First-principles data

- 4H-SiC, W-for-C substitution, 4H, hexagonal C site, q=+3, 1 unpaired e⁻, W in a vacancy–interstitial-like position, 1·10²⁰ defects per cm³, free-carrier scattering neglected, orientation average: PBEsol (partly with r2SCAN force constants) + T-matrix and Boltzmann transport (remark: the same calculation in r2SCAN missed its lab check on dopants that give free carriers; leaves out scattering by the defect's spin or reorientation; from a small supercell, whose images affect the defect strongly) lattice thermal conductivity at 300 K with defect scattering from the mass difference only 127 W/(m K)
- ZnInGaO4 (space group R3m), B on Zn's site, ordered model, charge +1, no free-carrier scattering, 1e20 defects/cm³: r2SCAN + T-matrix and Boltzmann transport (remark: this method missed its lab check on dopants that give free carriers; the defect's scattering is probably a little low; the real, disordered material conducts heat much less well) c-axis lattice thermal conductivity κL at 300 K 14.5 W/(m K)
- AlN, C-for-N substitution, orientationally averaged, 1×10²⁰ cm⁻³ defects in the +5 charge state, C displaced on relaxation into an interstitial–vacancy-like pair, without phonon–carrier scattering: HSE06 (partly with r2SCAN force constants) + T-matrix and Boltzmann transport (remark: the same calculation in r2SCAN missed its lab check on dopants that give free carriers; the defect's scattering is probably a little low; the force constants are rough) lattice thermal conductivity κL at 300 K including only the force-constant perturbation of the defect 95.7 W/(m K)